Q: What does r²SCAN give for Ga5Ir3La2 (Ibam)?
A: The formation energy per atom is -0.83 eV/atom.

Q: What does r²SCAN give for B10Na2O17Tl2 (C2/c)?
A: The formation energy per atom is -2.42 eV/atom.

Task: estimate the r²SCAN result for Au3NiY4 (Pmm2).
Answer: formation energy per atom -0.80 eV/atom

Task: estimate the r²SCAN result for CuAg6Au5 (Immm).
Answer: formation energy per atom -0.05 eV/atom

Q: What does r²SCAN give for ordered SrRuGe0.5Si0.5 (P4mm)?
A: The formation energy per atom is -0.59 eV/atom.

Q: What does r²SCAN+rVV10 give for As2F12Pd (P-1)?
A: The formation energy per atom is -2.09 eV/atom.

Task: estimate the r²SCAN+rVV10 result for B2Se6Sr (Cmce).
Answer: formation energy per atom -0.63 eV/atom

Q: What does r²SCAN give for CaCu2Pd3 (P6/mmm)?
A: The formation energy per atom is -0.37 eV/atom.

Task: estimate the r²SCAN result for CaRu2Si2 (I4/mmm).
Answer: formation energy per atom -0.79 eV/atom

Q: What does r²SCAN give for BaFe2In9 (P6/mmm)?
A: The formation energy per atom is -0.12 eV/atom.

Q: What does r²SCAN give for AlAs3Ni4 (P-6m2)?
A: The formation energy per atom is -0.33 eV/atom.

Task: estimate the r²SCAN+rVV10 result for ordered Cs0.5K0.5CuI2 (I222).
Answer: formation energy per atom -0.88 eV/atom

Q: What does r²SCAN give for Sb2O5 (Cmcm)?
A: The formation energy per atom is -1.33 eV/atom.
Experimentally, Sb2O5 (C2/c) has a formation enthalpy of -234 kcal/mol (298 K).

Q: What does r²SCAN+U give for CaO8P2V2 (C2/c)?
A: The formation energy per atom is -2.69 eV/atom.

Q: What does r²SCAN give for B2La3N3Ru2 (I4/mmm)?
A: The formation energy per atom is -1.14 eV/atom.

Task: estimate the r²SCAN result for MnB2 (Immm).
Answer: formation energy per atom -0.19 eV/atom
When MnB2 (P6/mmm) is measured, the formation enthalpy is -94.14 kJ/mol (298 K).

Task: estimate the r²SCAN result for AmFr2O4 (I4/mmm).
Answer: formation energy per atom -2.06 eV/atom

Task: estimate the r²SCAN result for Hf2Co17 (R-3m).
Answer: formation energy per atom -0.07 eV/atom

Task: estimate the r²SCAN result for AlSc2Zn2 (P4/mbm).
Answer: formation energy per atom -0.42 eV/atom

Task: estimate the r²SCAN result for Cu3Zr4 (I4/mmm).
Answer: formation energy per atom -0.12 eV/atom

Task: estimate the r²SCAN+rVV10 result for Br8Cs4KTl3 (R-3m).
Answer: formation energy per atom -1.59 eV/atom

Task: estimate the r²SCAN+rVV10 result for BrCsF2Sn (Cm).
Answer: formation energy per atom -2.26 eV/atom

Q: What does r²SCAN give for AuSbO3 (C2/m)?
A: The formation energy per atom is -0.97 eV/atom.

Q: What does r²SCAN give for Tm-124 (Ba2Cu4O8Tm)?
A: The formation energy per atom is -1.92 eV/atom.